Computed values

## Sr<sub>2</sub>Br<sub>3</sub>I [P-6m2, No. 187], under biaxial strain of +2.25% in the (10-10) plane
HSE06@PBE results
computed band gap: 3.96 eV

## Sc<sub>2</sub>O<sub>3</sub> [P-42<sub>1</sub>c, No. 114]
PBEsol results
density: 3.231 g/cm³
mean distance to the nearest neighbour: 1.996 Å
lattice constant a: 7.173 Å
lattice constant c: 5.509 Å
mean distance from the Sc site to its 5 nearest neighbours: 2.060 Å
measured: Sc2O3 (body-centred cubic, Ia-3): density 3.864 g/cm³